DFT results

compound & symmetry & case & theory & remark & result \\
\hline
Ba4Bi2O & I4mm & holes & HSE06+SOC & - & Seebeck coefficient at 300 K (doping 1e+18 per cm³) 325 μV/K; Seebeck coefficient at 300 K (doping 1e+19 per cm³) 151 μV/K; Seebeck coefficient at 300 K (doping 1e+20 per cm³) 38 μV/K \\
Sr3Pt2O6 & C2/c & electrons & r2SCAN+SOC & The electrons are so heavy that they may hop rather than move in bands, which the calculation assumes & Seebeck coefficient at 300 K (doping 1e+18 per cm³) -760 μV/K; Seebeck coefficient at 300 K (doping 1e+19 per cm³) -562 μV/K; Seebeck coefficient at 300 K (doping 1e+20 per cm³) -364 μV/K; Seebeck coefficient at 300 K (doping 1e+21 per cm³) -168 μV/K \\
zinc-blende silver iodide & - & electron transport & HSE06+SOC & - & Seebeck coefficient at 300 K (doping 1e+18 per cm³) -295 μV/K; Seebeck coefficient at 300 K (doping 1e+19 per cm³) -122 μV/K; Seebeck coefficient at 300 K (doping 1e+20 per cm³) -33 μV/K \\
orthorhombic bismuth tantalum oxide (Bi3TaO7) & C222_1 & p-type transport & HSE06+SOC & - & Seebeck coefficient at 300 K (doping 1e+18 per cm³) 683 μV/K; Seebeck coefficient at 300 K (doping 1e+19 per cm³) 485 μV/K; Seebeck coefficient at 300 K (doping 1e+20 per cm³) 292 μV/K; Seebeck coefficient at 300 K (doping 1e+21 per cm³) 118 μV/K \\
orthorhombic copper cadmium germanium sulfide & - & p-type transport & HSE06+SOC & - & Seebeck coefficient at 300 K (doping 1e+18 per cm³) 514 μV/K; Seebeck coefficient at 300 K (doping 1e+19 per cm³) 322 μV/K; Seebeck coefficient at 300 K (doping 1e+20 per cm³) 161 μV/K; Seebeck coefficient at 300 K (doping 1e+21 per cm³) 68 μV/K \\
orthorhombic strontium calcium titanium oxide (SrCaTi2O6) & Pmc2_1 & electron transport & r2SCAN+SOC & - & Seebeck coefficient at 300 K (doping 1e+18 per cm³) -564 μV/K; Seebeck coefficient at 300 K (doping 1e+19 per cm³) -372 μV/K; Seebeck coefficient at 300 K (doping 1e+20 per cm³) -218 μV/K; Seebeck coefficient at 300 K (doping 1e+21 per cm³) -106 μV/K \\
orthorhombic Ge2TeSe & Pmc2_1 & electron transport & r2SCAN+SOC & The undoped crystal's own electrons and holes change the coefficient by 10 μV/K or more up to 10¹⁹ per cm³ at 600 K and up to 10²⁰ at 900 K, and the second set's often at heavier doping and lower temperature too. Those values, of which some even have their sign reversed, hang on the gap, and on giving electrons and holes the same relaxation time. r2SCAN usually makes a gap too narrow. HSE06 gives these bands a gap of 0.36 eV & Seebeck coefficient at 300 K (doping 1e+18 per cm³) -417 μV/K; Seebeck coefficient at 300 K (doping 1e+19 per cm³) -242 μV/K; Seebeck coefficient at 300 K (doping 1e+20 per cm³) -99 μV/K; Seebeck coefficient at 300 K (doping 1e+21 per cm³) -35 μV/K \\
MgSb2O6 & P42/mnm & holes & HSE06+SOC & - & Seebeck coefficient at 300 K (doping 1e+18 per cm³) 545 μV/K; Seebeck coefficient at 300 K (doping 1e+19 per cm³) 348 μV/K; Seebeck coefficient at 300 K (doping 1e+20 per cm³) 164 μV/K; Seebeck coefficient at 300 K (doping 1e+21 per cm³) 45 μV/K \\
cubic potassium dodecahydro-closo-dodecaborate (K2B12H12) & Fm-3 & p-type transport & r2SCAN+SOC & The holes are so heavy that they may hop rather than move in bands, which the calculation assumes & Seebeck coefficient at 300 K (doping 1e+18 per cm³) 836 μV/K; Seebeck coefficient at 300 K (doping 1e+19 per cm³) 638 μV/K; Seebeck coefficient at 300 K (doping 1e+20 per cm³) 440 μV/K; Seebeck coefficient at 300 K (doping 1e+21 per cm³) 246 μV/K \\
orthorhombic ruthenium(III) bromide (RuBr3) & Pmmn & electron transport & r2SCAN+SOC & The undoped crystal's own electrons and holes change the coefficient by 10 μV/K or more up to 10²⁰ per cm³ at 300 K, up to 10²⁰ at 600 K and up to 10²¹ at 900 K, and the second set's often at heavier doping and lower temperature too. Those values hang on the gap, and on giving electrons and holes the same relaxation time. r2SCAN usually makes a gap too narrow. HSE06 gives these bands a gap of 1.11 eV & Seebeck coefficient at 300 K (doping 1e+18 per cm³) -194 μV/K; Seebeck coefficient at 300 K (doping 1e+19 per cm³) -233 μV/K; Seebeck coefficient at 300 K (doping 1e+20 per cm³) -239 μV/K; Seebeck coefficient at 300 K (doping 1e+21 per cm³) -70 μV/K \\
tetragonal sodium bifluoride (NaHF2) & I4/mcm & p-type transport & HSE06+SOC & - & Seebeck coefficient at 300 K (doping 1e+18 per cm³) 845 μV/K; Seebeck coefficient at 300 K (doping 1e+19 per cm³) 647 μV/K; Seebeck coefficient at 300 K (doping 1e+20 per cm³) 449 μV/K; Seebeck coefficient at 300 K (doping 1e+21 per cm³) 255 μV/K \\
orthorhombic barium magnesium fluoride (BaMgF4) & Cmcm & p-type transport & r2SCAN+SOC & The holes are so heavy that they may hop rather than move in bands, which the calculation assumes & Seebeck coefficient at 300 K (doping 1e+18 per cm³) 811 μV/K; Seebeck coefficient at 300 K (doping 1e+19 per cm³) 613 μV/K; Seebeck coefficient at 300 K (doping 1e+20 per cm³) 416 μV/K; Seebeck coefficient at 300 K (doping 1e+21 per cm³) 228 μV/K \\
RuC4O4 & Ibam & holes & r2SCAN+SOC & - & Seebeck coefficient at 300 K (doping 1e+18 per cm³) 678 μV/K; Seebeck coefficient at 300 K (doping 1e+19 per cm³) 480 μV/K; Seebeck coefficient at 300 K (doping 1e+20 per cm³) 282 μV/K; Seebeck coefficient at 300 K (doping 1e+21 per cm³) 91 μV/K \\
hexagonal silver gold indium oxide (AgAuIn2O4) & P-6m2 & p-type transport & r2SCAN+SOC & The undoped crystal's own electrons and holes change the coefficient by 10 μV/K or more up to 10²⁰ per cm³ at 300 K, up to 10²¹ at 600 K and up to 10²¹ at 900 K, and the second set's often at heavier doping and lower temperature too. Those values hang on the overlap, and on giving electrons and holes the same relaxation time. r2SCAN can close a real gap. HSE06 gives these bands a gap of 0.59 eV & Seebeck coefficient at 300 K (doping 1e+18 per cm³) 64 μV/K; Seebeck coefficient at 300 K (doping 1e+19 per cm³) 72 μV/K; Seebeck coefficient at 300 K (doping 1e+20 per cm³) 118 μV/K; Seebeck coefficient at 300 K (doping 1e+21 per cm³) 87 μV/K \\
triclinic C6H3CsN2O6 & P-1 & electron transport & HSE06+SOC & - & Seebeck coefficient at 300 K (doping 1e+18 per cm³) -660 μV/K; Seebeck coefficient at 300 K (doping 1e+19 per cm³) -462 μV/K; Seebeck coefficient at 300 K (doping 1e+20 per cm³) -267 μV/K; Seebeck coefficient at 300 K (doping 1e+21 per cm³) -87 μV/K \\
orthorhombic Nb2Cs5S4Cl9 & Immm & electron transport & HSE06+SOC & The electrons are so heavy that they may hop rather than move in bands, which the calculation assumes & Seebeck coefficient at 300 K (doping 1e+18 per cm³) -697 μV/K; Seebeck coefficient at 300 K (doping 1e+19 per cm³) -499 μV/K; Seebeck coefficient at 300 K (doping 1e+20 per cm³) -299 μV/K; Seebeck coefficient at 300 K (doping 1e+21 per cm³) -88 μV/K \\
tetragonal lead titanium oxide (Pb9TiO11) & P4 & electron transport & r2SCAN+SOC & - & Seebeck coefficient at 300 K (doping 1e+18 per cm³) -416 μV/K; Seebeck coefficient at 300 K (doping 1e+19 per cm³) -226 μV/K; Seebeck coefficient at 300 K (doping 1e+20 per cm³) -95 μV/K; Seebeck coefficient at 300 K (doping 1e+21 per cm³) -28 μV/K \\
CdO & R3m & electrons & r2SCAN+SOC & The undoped crystal's own electrons and holes change the coefficient by 10 μV/K or more up to 10¹⁸ per cm³ at 300 K, up to 10¹⁸ at 600 K and up to 10¹⁹ at 900 K, and the second set's often at heavier doping and lower temperature too. Those values hang on the gap, and on giving electrons and holes the same relaxation time. r2SCAN usually makes a gap too narrow. HSE06 gives these bands a gap of 1.05 eV & Seebeck coefficient at 300 K (doping 1e+18 per cm³) -134 μV/K; Seebeck coefficient at 300 K (doping 1e+19 per cm³) -58 μV/K \\
orthorhombic cadmium diphosphide (CdP2) & Pna2_1 & p-type transport & HSE06+SOC & - & Seebeck coefficient at 300 K (doping 1e+18 per cm³) 508 μV/K; Seebeck coefficient at 300 K (doping 1e+19 per cm³) 314 μV/K; Seebeck coefficient at 300 K (doping 1e+20 per cm³) 149 μV/K; Seebeck coefficient at 300 K (doping 1e+21 per cm³) 80 μV/K \\
cubic mercuric fluoride (HgF2) & Fm-3m & electron transport & HSE06+SOC & - & Seebeck coefficient at 300 K (doping 1e+18 per cm³) -357 μV/K; Seebeck coefficient at 300 K (doping 1e+19 per cm³) -172 μV/K; Seebeck coefficient at 300 K (doping 1e+20 per cm³) -49 μV/K \\
rhombohedral lanthanum oxide (La2O3) & R-3c & p-type transport & r2SCAN+SOC & - & Seebeck coefficient at 300 K (doping 1e+18 per cm³) 739 μV/K; Seebeck coefficient at 300 K (doping 1e+19 per cm³) 541 μV/K; Seebeck coefficient at 300 K (doping 1e+20 per cm³) 345 μV/K; Seebeck coefficient at 300 K (doping 1e+21 per cm³) 163 μV/K \\
orthorhombic magnesium palladium platinum oxide (MgPd2PtO6) & Cmmm & p-type transport & HSE06+SOC & - & Seebeck coefficient at 300 K (doping 1e+18 per cm³) 509 μV/K; Seebeck coefficient at 300 K (doping 1e+19 per cm³) 319 μV/K; Seebeck coefficient at 300 K (doping 1e+20 per cm³) 167 μV/K; Seebeck coefficient at 300 K (doping 1e+21 per cm³) 63 μV/K \\
Sr4ZrN4 & P-1 & holes & HSE06+SOC & - & Seebeck coefficient at 300 K (doping 1e+18 per cm³) 610 μV/K; Seebeck coefficient at 300 K (doping 1e+19 per cm³) 413 μV/K; Seebeck coefficient at 300 K (doping 1e+20 per cm³) 224 μV/K; Seebeck coefficient at 300 K (doping 1e+21 per cm³) 70 μV/K \\
monoclinic silver mercury indium selenide (AgHg2InSe4) & Cm & p-type transport & r2SCAN+SOC & The undoped crystal's own electrons and holes change the coefficient by 10 μV/K or more up to 10¹⁹ per cm³ at 300 K, up to 10²⁰ at 600 K and up to 10²⁰ at 900 K, and the second set's often at heavier doping and lower temperature too. Those values, of which some even have their sign reversed, hang on the gap, and on giving electrons and holes the same relaxation time. r2SCAN usually makes a gap too narrow. HSE06 gives these bands a gap of 0.23 eV & Seebeck coefficient at 300 K (doping 1e+18 per cm³) -16 μV/K; Seebeck coefficient at 300 K (doping 1e+19 per cm³) 110 μV/K; Seebeck coefficient at 300 K (doping 1e+20 per cm³) 114 μV/K; Seebeck coefficient at 300 K (doping 1e+21 per cm³) 34 μV/K \\
BiScS3 & P21/m & electrons & r2SCAN+SOC & The undoped crystal's own electrons and holes change the coefficient by 10 μV/K or more up to 10¹⁸ per cm³ at 900 K, and the second set's often at heavier doping and lower temperature too. Those values hang on the gap, and on giving electrons and holes the same relaxation time. r2SCAN usually makes a gap too narrow. HSE06 gives these bands a gap of 1.39 eV & Seebeck coefficient at 300 K (doping 1e+18 per cm³) -546 μV/K; Seebeck coefficient at 300 K (doping 1e+19 per cm³) -349 μV/K; Seebeck coefficient at 300 K (doping 1e+20 per cm³) -160 μV/K; Seebeck coefficient at 300 K (doping 1e+21 per cm³) -21 μV/K \\
hexagonal CuY3GeSe7 & P6_3 & electron transport & HSE06+SOC & - & Seebeck coefficient at 300 K (doping 1e+18 per cm³) -461 μV/K; Seebeck coefficient at 300 K (doping 1e+19 per cm³) -267 μV/K; Seebeck coefficient at 300 K (doping 1e+20 per cm³) -110 μV/K; Seebeck coefficient at 300 K (doping 1e+21 per cm³) -17 μV/K \\
cubic SrBa2SeO6 & Fm-3m & electron transport & HSE06+SOC & - & Seebeck coefficient at 300 K (doping 1e+18 per cm³) -399 μV/K; Seebeck coefficient at 300 K (doping 1e+19 per cm³) -209 μV/K; Seebeck coefficient at 300 K (doping 1e+20 per cm³) -69 μV/K; Seebeck coefficient at 300 K (doping 1e+21 per cm³) -44 μV/K \\
rhombohedral Sr6CdSnB6O18 & R-3 & p-type transport & r2SCAN+SOC & The holes are so heavy that they may hop rather than move in bands, which the calculation assumes & Seebeck coefficient at 300 K (doping 1e+18 per cm³) 780 μV/K; Seebeck coefficient at 300 K (doping 1e+19 per cm³) 582 μV/K; Seebeck coefficient at 300 K (doping 1e+20 per cm³) 384 μV/K; Seebeck coefficient at 300 K (doping 1e+21 per cm³) 186 μV/K \\
cubic lead(IV) sulfide (PbS2) & Pa-3 & electron transport & HSE06+SOC & - & Seebeck coefficient at 300 K (doping 1e+18 per cm³) -457 μV/K; Seebeck coefficient at 300 K (doping 1e+19 per cm³) -293 μV/K; Seebeck coefficient at 300 K (doping 1e+20 per cm³) -210 μV/K; Seebeck coefficient at 300 K (doping 1e+21 per cm³) -104 μV/K \\
tetragonal nickel rhodium phosphide (NiRhP) & P4/nmm & electron transport & r2SCAN+SOC & The undoped crystal's own electrons and holes change the coefficient by 10 μV/K or more up to 10²¹ per cm³ at 300 K, up to 10²¹ at 600 K and up to 10²¹ at 900 K, and the second set's often at heavier doping and lower temperature too. Those values hang on the overlap, and on giving electrons and holes the same relaxation time. r2SCAN can close a real gap & Seebeck coefficient at 300 K (doping 1e+18 per cm³) -6 μV/K; Seebeck coefficient at 300 K (doping 1e+19 per cm³) -6 μV/K; Seebeck coefficient at 300 K (doping 1e+20 per cm³) -6 μV/K; Seebeck coefficient at 300 K (doping 1e+21 per cm³) -5 μV/K \\
monoclinic strontium aluminate (SrAl2O4) & C2 & p-type transport & HSE06+SOC & The holes are so heavy that they may hop rather than move in bands, which the calculation assumes & Seebeck coefficient at 300 K (doping 1e+18 per cm³) 794 μV/K; Seebeck coefficient at 300 K (doping 1e+19 per cm³) 596 μV/K; Seebeck coefficient at 300 K (doping 1e+20 per cm³) 397 μV/K; Seebeck coefficient at 300 K (doping 1e+21 per cm³) 198 μV/K \\
tetragonal barium strontium magnesium fluoride (BaSrMg2F8) & I-4 & p-type transport & r2SCAN+SOC & The holes are so heavy that they may hop rather than move in bands, which the calculation assumes & Seebeck coefficient at 300 K (doping 1e+18 per cm³) 786 μV/K; Seebeck coefficient at 300 K (doping 1e+19 per cm³) 588 μV/K; Seebeck coefficient at 300 K (doping 1e+20 per cm³) 391 μV/K; Seebeck coefficient at 300 K (doping 1e+21 per cm³) 201 μV/K \\